Simulation summary

BiGaN2 (R-3m, rhombohedral)
functional: WC
density of electronic states g(E) within roughly 0.2 eV on either side of the Fermi level: 0.073 states/eV per atom

Hf2TaS5Se (Cm, monoclinic), +3% equibiaxial strain in (001), other strain components zero
functional: DFT-r2SCAN
density of electronic states g(E) within roughly 0.2 eV on either side of the Fermi level: 0.314 states/eV per atom